DFT results

[r2SCAN meta-GGA] Al₂Ir₆B (space group Fm3̄m, #225): DOS within ~0.2 eV of E_F = 0.505 states/eV per atom
[PET-OMat-S (machine-learned potential)] Co₃Ru₃MoTi (space group P4mm, #99): bulk modulus B_0 = 227 GPa
[HSE03] AlZn₂Cd₃ (space group Cmmm, #65): calculated bandgap energy = 0.00 eV
[MS0] HfAlC2 (space group P4/mmm), +2.4% uniaxial strain along [001]: calculated bandgap energy = 0.00 eV
[GGA-PBEsol] Ga₄InNAs₄ (space group R3m, #160): lowest q = 0 optical phonon frequency ν_opt (minus sign if imaginary) = 39.11 cm⁻¹
[GGA-PBEsol] AlPdLi₂ (space group F4̄3m, #216), constrained to the Li₂PdIn lattice: DOS within ~0.2 eV of E_F = 0.405 states/eV per atom, mean Fermi speed = 7.997 10⁵ m/s
[GGA-PBEsol] Al3GaS3Se3 (space group R3) (remark: doubtful): direction-averaged optical dielectric constant = 9.504, polarization-averaged long-wavelength refractive index = 3.083
[r2SCAN meta-GGA] Ca3Fe2O5 (space group Immm): mass density = 4.190 g cm⁻³, average nearest-neighbour interatomic distance = 2.063 Å, lattice parameter along the a axis = 3.246 Å, cell parameter along the b axis = 3.826 Å, mean bond length between the Fe site and its 4 nearest neighbours = 1.932 Å